Simulation summary

When a neutral indium vacancy in HgIn2S4 (space group I41/amd) (28-atom supercell) is calculated with DFT-r2SCAN, the mean outward shift of the defect site's first shell of neighbours is -0.009 Å and the largest shift of a host atom is 0.143 Å.
When a neutral tellurium vacancy (site 2 of 2) in La8P3NTe4 (space group R-3m) (32-atom supercell) is calculated with DFT-r2SCAN, the mean outward shift of the defect site's first shell of neighbours is -0.040 Å and the largest shift of a host atom is 0.076 Å.
When a neutral calcium-on-iridium antisite defect in CaNb2Ir2 (space group I4/mmm) (25-atom supercell) is calculated with DFT-r2SCAN, the mean outward shift of the defect site's first shell of neighbours is 0.131 Å and the largest shift of a host atom is 0.514 Å.
We ran DFT-r2SCAN on a neutral Si vacancy in Sc4SiAsS2 (space group P2/m) (32-atom cell) and found that its mean outward shift of the defect site's first shell of neighbours is 0.088 Å and its largest shift of a host atom is 0.113 Å.
We ran DFT-HSE06 on a neutral germanium-on-titanium antisite defect (site 3 of 3) in Ti3GeO8 (space group P2) (24-atom supercell) and found that its mean outward shift of the defect site's first shell of neighbours is -0.037 Å and its largest shift of a host atom is 0.043 Å.
When a neutral aluminum-on-silver antisite defect in Ti2AgAl3 (space group P3m1) (24-atom supercell) is calculated with DFT-r2SCAN, the mean outward shift of the defect site's first shell of neighbours is 0.003 Å and the largest shift of a host atom is 0.025 Å.
We ran DFT-PBEsol on a neutral titanium vacancy (site 3 of 6) in Ti2CoCu (space group P4mm) (48-atom supercell) and found that its mean outward shift of the defect site's first shell of neighbours is -0.154 Å and its largest shift of a host atom is 0.442 Å.
We ran DFT-r2SCAN on a neutral titanium-on-hafnium antisite defect in HfTiAl4 (space group F-43m) (48-atom supercell) and found that its mean outward shift of the defect site's first shell of neighbours is -0.014 Å and its largest shift of a host atom is 0.019 Å.
We ran DFT-r2SCAN on a neutral cesium vacancy in Cs4CaF5 (space group I4/m) (30-atom supercell) and found that its mean outward shift of the defect site's first shell of neighbours is 0.198 Å and its largest shift of a host atom is 0.259 Å.
When a neutral manganese vacancy (next to 3 Co and 3 Mn) in Nb3Mn5Co3Al (space group P3m1) (36-atom supercell) is calculated with DFT-PBEsol, the mean outward shift of the defect site's first shell of neighbours is -0.054 Å and the largest shift of a host atom is 0.088 Å.
When a neutral oxygen vacancy (site 3 of 4) in MgZnO2 (space group Cmmm) (24-atom supercell) is calculated with DFT-r2SCAN, the mean outward shift of the defect site's first shell of neighbours is -0.066 Å and the largest shift of a host atom is 0.173 Å.
We ran DFT-r2SCAN on a neutral calcium vacancy in Ca2Pt4Zn3Sn (space group P-4m2) (30-atom supercell) and found that its mean outward shift of the defect site's first shell of neighbours is 0.004 Å and its largest shift of a host atom is 0.127 Å.
We ran DFT-PBEsol on a neutral gadolinium vacancy in GdBiO3 (space group Cm) (30-atom supercell) and found that its mean outward shift of the defect site's first shell of neighbours is 0.431 Å and its largest shift of a host atom is 1.549 Å.
When a neutral aluminum vacancy (site 3 of 3) in Mn2Al3Si2 (space group Cm) (35-atom supercell) is calculated with DFT-r2SCAN, the mean outward shift of the defect site's first shell of neighbours is -0.081 Å and the largest shift of a host atom is 0.575 Å.
When a neutral Mg vacancy (site 4 of 5) in anti-B-sesquioxide-type Mg3N2 (space group C2/m) (45-atom cell) is calculated with DFT-r2SCAN, the mean outward shift of the defect site's first shell of neighbours is 0.144 Å and the largest shift of a host atom is 0.267 Å.
We ran DFT-r2SCAN on a neutral lithium vacancy in LiVO2 (space group I41/amd) (32-atom supercell) and found that its mean outward shift of the defect site's first shell of neighbours is 0.046 Å and its largest shift of a host atom is 0.098 Å.
We ran DFT-r2SCAN on a neutral Al vacancy (site 2 of 2) in PdAl3 (space group Pnma) (32-atom cell) and found that its mean outward shift of the defect site's first shell of neighbours is -0.057 Å and its largest shift of a host atom is 0.205 Å.
We ran DFT-r2SCAN on a neutral rhodium vacancy (site 1 of 2) in BaRh2Si9 (space group P-1) (48-atom supercell) and found that its mean outward shift of the defect site's first shell of neighbours is -0.040 Å and its largest shift of a host atom is 0.217 Å.
When a neutral zirconium vacancy in In2MnZr2S6 (space group C2/m) (33-atom supercell) is calculated with DFT-r2SCAN (remark: not the ground state), the mean outward shift of the defect site's first shell of neighbours is 0.227 Å and the largest shift of a host atom is 0.712 Å.
When a neutral zirconium-on-tantalum antisite defect (site 2 of 2) in HfZr3Ta2N6 (space group Cm) (36-atom supercell) is calculated with DFT-r2SCAN, the mean outward shift of the defect site's first shell of neighbours is 0.058 Å and the largest shift of a host atom is 0.071 Å.
When a neutral C vacancy (next to 1 Ge and 3 Si) in Ge6Si5C3 (space group Cm) (28-atom cell) is calculated with DFT-r2SCAN, the mean outward shift of the defect site's first shell of neighbours is -0.188 Å and the largest shift of a host atom is 1.170 Å.
We ran DFT-r2SCAN on a neutral indium vacancy (site 4 of 4) in In2PAs (space group P1) (32-atom supercell) and found that its mean outward shift of the defect site's first shell of neighbours is -0.233 Å and its largest shift of a host atom is 0.333 Å.
When a neutral selenium-on-sulfur antisite defect (site 1 of 3) in Pb6S5Se (space group Pmmm) (24-atom supercell) is calculated with DFT-r2SCAN, the mean outward shift of the defect site's first shell of neighbours is 0.050 Å and the largest shift of a host atom is 0.051 Å.
We ran DFT-r2SCAN on a neutral magnesium vacancy (next to 2 Ca, 9 Mg and 1 Pd) in CaMg11Pd (space group P-1) (26-atom supercell) and found that its mean outward shift of the defect site's first shell of neighbours is -0.033 Å and its largest shift of a host atom is 0.405 Å.